Simulation summary

wurtzite AlN (P63mc), S on N's site next to Sc on Al's site, charge 0, spin 1/2, about Cs symmetry, nucleus: S with 3 Al at 2.19 Å and 1 Sc at 2.39 Å, part of the defect, 2.39 Å from the atom with the most spin by DD-PBE0 on HSE06 geometries (remark: the isotropic part lacks core polarization) → ³³S Fermi contact hyperfine coupling -11.8 MHz, anisotropic ³³S hyperfine parameter b (A∥ = a + 2b) -0.47 MHz
GaN, S(N)-Ca(Ga), charge +1, spin 1/2, about Cs symmetry, nucleus: S with 3 Ga at 2.23 to 2.24 Å and 1 Ca at 2.53 Å, part of the defect, 3.55 Å from the atom with the most spin by DD-PBE0 on HSE06 geometries (remark: the isotropic part lacks core polarization) → ³³S Fermi contact hyperfine coupling -0.44 MHz, anisotropic ³³S hyperfine parameter b (A∥ = a + 2b) 0.67 MHz